Calculated properties

Formula; Case; Method; E_b for (C_O-Y_Hf)^••• formed from C_O^•••• + Y_Hf′ (positive = bound) [eV]; E_b for (C_O-Y_Hf)^•• formed from C_O^••• + Y_Hf′ (positive = bound) [eV]; E_b for (C_O-Y_Hf)^× formed from C_O^• + Y_Hf′ (positive = bound) [eV]; E_b for (C_O-Y_Hf)′′ formed from C_O′ + Y_Hf′ (positive = bound) [eV]; E_b for (C_O-Y_Hf)′′′ formed from C_O′′ + Y_Hf′ (positive = bound) [eV]
m-hafnia; C incorporated on the O sublattice next to Y incorporated on the Hf sublattice (C_O–Y_Hf); DFT (r2SCAN); 1.10; 1.05; 0.57; -0.23; -0.89